OsRu$_3$GeSn$_3$ [P1] | PBEsol | mean separation ⟨d⟩ between osmium and its 13 closest neighbors 2.897 Å